Computed values

| Formula | Case | Functional | Remark | O 1s binding energy shift without final-state effects, relative to the O average in the defect-free film [eV] | O 1s binding energy shift in the initial-state approximation, relative to the same atom without the defect [eV] |
|---|---|---|---|---|---|
| low-density a-InGaZnO4 (ρ = 5.53 g/cm³) | O atom (bonded to 1 In and 3 Zn; 3.52 Å from the defect) at an O vacancy holding one H (charge +1; as H on metal; the missing O was bonded to 1 Ga and 2 Zn; nearest metals Zn at 2.1 Å, Ga at 2.2 Å, Zn at 2.5 Å, Zn at 3.3 Å and Ga at 3.8 Å) | r2SCAN meta-GGA | not checked against measurements; a learned potential made the glass; includes a lasting rearrangement of the glass; without the cell's charged background, about 0.2 eV higher per unit of positive charge; with the core hole its sign may differ | 0.20 | 0.08 |